Calculations on a Ga atom (bonded to 4 O; to 5 O without the defect; 3.75 Å from the defect) at an O vacancy (charge 0; the missing O was bonded to 2 Ga and 1 Zn; nearest metals Ga at 1.5 Å, Ga at 1.6 Å, Zn at 2.7 Å, Ga at 3.0 Å and Ga at 3.5 Å) in amorphous oxide with a metal composition of In:Ga:Zn = 1:4:1 with HSE06 on r2SCAN geometries (remark: such values missed their lab check; a learned potential made the glass) yield a ⁷¹Ga quadrupole coupling C_Q (eQV_zz/h) of 21.3 MHz. With optB88-vdW//rev-vdW-DF2, we obtain for the MoSi2(110) surface step SiBr4(a) → SiBr3(a) + Br(a) (tetragonal phase, Mo/Si-terminated) (remark: not checked against measurements) a ΔE_rxn (species adsorbed separately) of -0.57 eV. With HISS + one-dimensional multiphonon theory with HSE06 coupling, we obtain for Mg replacing B (Mg_{B}) in hexagonal boron nitride (μ_tot(q = 0) = 1 μB, μ_tot(q = -1) = 0 μB) (remark: it has rearranged away from the named sites; from an extrapolated curve; other routes probably dominate; such values missed their lab check badly, and real capture can be far faster) a hole capture cross-section σp at 300 K via direct multiphonon emission, defect charge q = -1 before capture of 8.8e-18 cm². With DFT-r2SCAN, we obtain for the B–Be complex (B_{Ga}–Be_{i}) in gallium mononitride (GaN) (charge +2, atom: B with 3 N at 1.45 to 1.55 Å and 1 Be at 1.89 Å, part of the defect) a net Bader charge on B in the ground state of 2.15 e. Calculations on Rh replacing Al (Rh_{Al}) in aluminium antimonide (AlSb) with r2SCAN+rVV10 (remark: this charge state isn't settled) yield a Bader charge on Rh for defect charge state q = 0 of -0.42 e, a Bader charge on Rh for defect charge state q = -1 of -0.46 e and a Bader charge on Rh for defect charge state q = -2 of -0.46 e. Calculations on the Si–Ti complex (Si_{N}–Ti_{Si}) in beta-trisilicon tetranitride (charge +3, spin 1, on the N site with 3 Si at a mean 1.74 Å, about Cs symmetry, nucleus: Ti with 6 N at 2.47 to 2.61 Å and 3 Si at 2.71 to 2.80 Å, part of the defect and with the most spin) with r2SCAN on HSE06 geometries (remark: not checked against measurements) yield a nuclear quadrupole coupling constant CQ of ⁴⁷Ti of 18.4 MHz. Calculations on an O atom (bonded to 3 In and 1 Ga; 3.13 Å from the defect) at an O vacancy holding one H (charge +1; as H on metal; the missing O was bonded to 3 In; nearest metals In at 1.9 Å, In at 2.1 Å, In at 2.3 Å, In at 3.1 Å and Ga at 3.3 Å) in amorphous In-Ga-Zn oxide (In:Ga:Zn = 2:1:1) with DFT-r2SCAN (remark: not checked against measurements; a learned potential made the glass; without the cell's charged background, about 0.2 eV higher per unit of positive charge; with the core hole its sign may differ) yield an initial-state ΔBE(O 1s) vs. the O mean in the defect-free film of 0.76 eV and an initial-state O 1s core-level binding energy shift relative to the same atom in the defect-free structure of 0.16 eV. With HISS, we obtain for Se replacing O (Se_{O}) in monoclinic zirconium(IV) oxide (space group P21/c, no. 14) (3-fold Zr-coordinated O site, mean distance 2.09 Å, total magnetic moment 0 μB for q = +4 and 1 μB for q = +3, metastable configuration for q = +4) (remark: it has rearranged away from the named sites; one charge is never the lowest (negative U); the carrier moves to other atoms on the way, and a lower barrier may exist; such barriers missed their lab check, and real ones can be far lower) a classical electron capture barrier at charge +4 from the configuration coordinate diagram of 1.59 eV and a Marcus barrier height for electron trapping at the defect with charge +4 of 0.23 eV. With LC-ωPBE-D3(BJ)/SMD//B3LYP-D4, we obtain for the H2O + GeF2(OH)(OSiH3) reaction yielding SiH3(OH) + GeF2(OH)2 in water (1 M in pure H2O, no dissociation, no explicit solvent waters) (remark: checked against only a few measurements) a ΔG at 25 °C of -4.9 kJ/mol. Calculations on the gas-phase reaction BBr2Cl + HCl → BBrCl2 + HBr with CCSD(T)//ωB97X-D3(BJ) yield an enthalpy of reaction at 298 K of -8.6 kJ/mol. With TASK on r2SCAN+rVV10 geometries, we obtain for a polar Pca2_1 ZrO2(001) slab between the Ti faces of two TiN(111) electrodes shorted together (8 cation planes thick, rock-salt TiN strained to fit the film, abrupt single-domain model, polarization counted from cubic fluorite, with 1 O removed for each outermost cation at its top interface, polarized toward the top interface) (remark: the same calculation in HSE06 missed its lab check; a band edge is near the Fermi level in r2SCAN+rVV10, so carriers may spill into the film; electrons in the film probably pin an interface's barrier; the film became distorted at an interface) an electron Schottky barrier height with polarization pointing away from the interface of 1.01 eV, an electron Schottky barrier height with polarization pointing toward the interface of -0.01 eV, a hole barrier height for polarization directed away from the interface of 4.12 eV and a Schottky barrier for holes ΦBp (P toward the contact) of 5.14 eV. With rev-vdW-DF2, we obtain for the band of the rock of CH3 bonded to N (the 4th highest in wavenumber of 4 such; 3 modes per cell) at the reacting site after the step Hf-O-H* + SiH(NMe2)3 → Hf-O-SiH(NMe2)2* + HNMe2 (earlier: HfCl4 binds at O-H and loses Cl as HCl, then H2O replaces the grafted group's Cl with OH, releasing HCl (three times)) on α-cristobalite SiO2(101) with 4.9 single silanols per nm² (1.6 nm² cell) (remark: not checked against measurements; the product may have lower forms) an absolute IR intensity A per cell (E-field perpendicular to the surface) of 7.6 km/mol. Calculations on an ordered monolayer of the phosphonic acid C6H7O3P (R-PO(OH)2 → RPO3H* + H*, R = phenyl, H* on a surface anion) on bare (1-102) surface of α-Al2O3 with BEEF-vdW on rev-vdW-DF2 geometries (remark: not checked against measurements; a small difference, which magnifies errors; at one density or more, protons moved, so the layer isn't quite the equation's product) yield a ΔE per added molecule (2.74 → 4.11 molecules/nm², ΔE < 0 favorable) of -3.6 eV. Calculations on the reaction Ru(EtCp)2* → Ru(cyclo[C(CHCH3)CHCHCHCH])(EtCp)* + H* on Ru(0001) precovered with 3.8 CO per nm² (A = 1.59 nm²) with rev-vdW-DF2 (remark: this method missed its lab check on clean surfaces' barriers) yield a barrier height from the adsorbed reactant to the transition state of 0.44 eV and a transition-state destabilization relative to the clean surface, both energies referenced to the gas (positive = less stable) of -0.29 eV. With rev-vdW-DF2, we obtain for the reaction Al(C2H5)3* → Al(C2H5)2* + C2H5* on Al/Sc-terminated Al3Sc(111) precovered with 2.5 (MeCp) per nm² (A = 2.03 nm²) (remark: this method missed its lab check on clean surfaces' barriers; the layer rearranges into a higher form than its reference, and a lower one may exist; may include a further rebuilding of the surface; it binds differently on the clean surface; the clean surface's cell may differ in width) a transition-state destabilization relative to the clean surface, both energies referenced to the gas (positive = less stable) of 1.45 eV. With transition-state theory on r2SCAN+rVV10, we obtain for a single Mn adatom on Cu(110) under 3% of biaxial compression (remark: not checked against measurements; only a scale, as the barrier is under 3 kT) a rate constant k_hop(400 °C) per path, easiest direction of 1.7e+11 s⁻¹. Calculations on the vacancy–H complex (Va_{Si}–H_{i}) in zinc-blende SiGe (space group F-43m, no. 216) (ordered alloy, total magnetic moment 2 μB for q = -1 and 1 μB for q = -2) with HISS (remark: the spin is unsure; this method missed its lab check) yield an E(-1/-2) - E_VBM of 1.14 eV and an E_CBM - E(-1/-2) of 0.21 eV. With r2SCAN-D4//ωB97X-D3(BJ), we obtain for the gas-phase insertion YCl3 + SiCl2 → Y(SiCl3)Cl2 (remark: the same calculation in ωB97M-V missed its lab check on transition metals' reaction enthalpies; a species has a lower isomer; the bond is only partly broken in the product) an enthalpy of reaction at 298 K of -94.7 kJ/mol. Calculations on an O atom (bonded to 3 Ga; 2.34 Å from the defect) at interstitial H (charge -1; as a hydroxyl; nearest metals Ga at 2.3 Å, Ga at 2.7 Å, Ga at 2.7 Å, Ga at 2.7 Å and In at 2.8 Å) in amorphous In-Ga-O with In:Ga = 1:5 with DFT-r2SCAN (remark: such values missed their lab check; a learned potential made the glass; metals trap two of the electrons, and in HSE06 such forms are almost never as stable as charge +1; includes a lasting rearrangement of the glass) yield a ¹⁷O quadrupolar coupling constant C_Q of 5.63 MHz and a ηQ of 0.48. With r2SCAN+rVV10, we obtain for O3 adsorbed on bare WC(0001), ending in W (coverage 1.14 per nm², reacted: split into 3 × O (on W), 2 O-O bonds opened) (remark: this method missed its lab check) a reactive adsorption energy relative to the gas-phase molecule (negative = exothermic) of -16.59 eV. Calculations on the oxidation of the Si-Si bond in the silicon cluster model SiH2(SiH3)-SiH3 by H2O2 in aqueous solution (1 M etchant, +2 explicit H2O, multi-step oxidation) with ωB97M-V/C-PCM//B3LYP-D4 (remark: this method missed its lab check) yield a complexation free energy at 25 °C (reactant complex minus separated reactants) of 32.1 kJ/mol, a free energy of the Si–O bond-forming transition state TS1 relative to the isolated reactants at 25 °C of 128.2 kJ/mol, a ΔG (separated reactants → intermediate, bond uncleaved, T = 25 °C) of 120.9 kJ/mol, a relative Gibbs energy of TS2 at 25 °C (forming Si–O, breaking Si–Si and O–O, separated reactants = 0) of 121.8 kJ/mol and a G(product complex) − G(separated reactants) at 25 °C of -464.9 kJ/mol. Calculations on the reaction Hf-O + CH3OH → Hf-OCH3 + H-O of one molecule with one Hf-O bond in amorphous HfSiO4 (at one 2.19 Å bond picked as typical, with the attacked Hf bonded to 7 O, and the leaving O to 1 Si and 2 Hf at angles of 87° and 136° to the bond) with PBE0-D3(BJ) on r2SCAN+rVV10 geometries (remark: the same calculation in r2SCAN+rVV10 missed its lab check on reaction energies; a learned potential made the glass; other bonds change too; the search is unsure in glasses with a metal; the attacked bond doesn't fully break) yield an energy of reaction from the separated gas molecule and glass, negative when energetically favored of 0.36 eV. With harmonic transition-state theory on optB88-vdW//rev-vdW-DF2, we obtain for the reaction Ir(MeCp)(cod)* → Ir(cyclo[C(CH2)CHCHCHCH])(cod)* + H* on Ir(111) precovered with 3.7 NH per nm² (1.61 nm² cell, cod: 1,5-cyclooctadiene) (remark: the same calculation in rev-vdW-DF2 missed its lab check on clean surfaces' barriers; the layer has a lower arrangement that the search missed; the search may have missed a lower arrangement of the layer; any barrier to entering the layer is left out; may be too fast, as any rise to the separated fragments isn't counted) a log10 of the reactive sticking coefficient at 300 °C, neglecting site blocking by the layer of -5.0. Calculations on a K-for-Ti substitution in rhombohedral BaTiO$_{3}$ with r2SCAN with HSE06 band edges (remark: a further charge may be stable) yield a lowest stable charge state of -3 e. With ωB97M-V with measured sublimation enthalpies, we obtain for the reaction Co(CO)3(NO)(g) + 3/2 O2(g) → Co(s) + 3 CO2(g) + NO(g) (remark: this method missed its lab check) a ΔrH(298 K) of -8.17 eV. With ωB97M-V//r2SCAN+rVV10, we obtain for the reaction Hf* + 4 F* + pyridine(g) → Hf vacancy + HfF4(py)(g) (py = pyridine) at a top Hf atom (originally bonded to 6 F) on amorphous form of HfOF2 (cell area 1.39 nm²) (remark: not checked against measurements; one site of one small amorphous model) an overall energy of reaction per atom etched of 1.87 eV. With DFT-HSE06, we obtain for Zr replacing Mg (Zr_{Mg}) in magnesium monoxide (MgO) (charge +1, spin 1/2, about D4h symmetry, nucleus: Zr with 6 O at 2.10 to 2.18 Å, part of the defect and with the most spin) a net unpaired spin inside the atomic Voronoi polyhedron of 0.687 electrons, a l = 0 projected spin population in the atom's PAW sphere of 0.056 electrons, a PAW-sphere p spin population of the atom of -0.003 electrons, a d contribution to the site's PAW-sphere spin magnetisation of 0.535 electrons and a f-projected spin magnetization within the atom's PAW sphere of 0.001 electrons. Calculations on the isolated Rh adatom on Au(111) at an A step (square microfacet) with DFT-PBEsol (remark: the same calculation in r2SCAN+rVV10 missed its lab check on barriers; the adatom is metastable, as it's lower once it enters or rearranges the surface) yield an activation energy for adatom hopping on the upper terrace of 0.162 eV, a step-edge diffusion barrier (hopping along the step's foot) of 0.831 eV, an energy barrier for an adatom at the upper step edge to hop down to the lower terrace of 0.790 eV, an ES barrier for descent by hopping, E_saddle(step) − E_saddle(terrace) of 0.501 eV, an Ea for step descent by exchange (initial state at the upper step edge) of 0.036 eV and an Ehrlich-Schwoebel (ES) barrier, exchange mechanism, as descent saddle minus terrace saddle of -0.253 eV. Calculations on the reaction AsH2C(CH3)3(g) + Cl* → AsHC(CH3)3* + HCl(g) (exchange with a surface group; the molecule's H atom bonds to the surface group's Cl atom, and the rest of the molecule stays on the surface) at a surface Ga atom on otherwise bare GaP(110) surface (an adjacent P capped with H, A_cell = 1.25 nm²) with rev-vdW-DF2//r2SCAN+rVV10 (remark: not checked against measurements; no saddle was found) yield an activation energy Ea measured from the adsorbed state of 1.69 eV. With PBEsol on r2SCAN+rVV10 geometries, we obtain for perovskite CaTiO3 with 2 Pb for Ca in 8 formula units (one quasi-random cell, stress-free, space group P42mc, pseudocubic axes a ≤ b ≤ c) (remark: not checked against measurements) a mean Born effective charge Z*aa of Pb of 3.42 e, a bb component of the Born effective charge tensor averaged over Pb sites of 3.42 e, an average dynamical effective charge of lead in the c direction of 3.76 e, a mean Born effective charge Z*aa of Ca of 2.58 e, a bb component of the Born effective charge tensor averaged over Ca sites of 2.58 e and an average dynamical effective charge of calcium in the c direction of 2.57 e. With DFT-r2SCAN, we obtain for the F-43m ZnTe host with bromine incorporated at 1.56% of the tellurium lattice positions (2.8×10²⁰ cm⁻³) (without spin-orbit coupling, r2SCAN+rVV10 cell size and shape kept as before doping, periodically spaced neutral dopants) (remark: not checked against measurements) a free-electron density normalized to the dopant density (n/N_dop) of 1. With HISS, we obtain for a •N≡Al2Ga dangling bond with the N replaced by S, near the interface of SiO2 on polar-face Al0.25Ga0.75N (depth 1.0 Å in the Al0.25Ga0.75N, N-polar (000-1) face against SiO2, interface 2) (remark: one site in one model; the defect moves or rebonds away from this site; the same calculation in HSE06 missed its lab check) a thermodynamic charge transition level ε(+2/+1) referenced to the Al0.25Ga0.75N valence band maximum of 0.23 eV.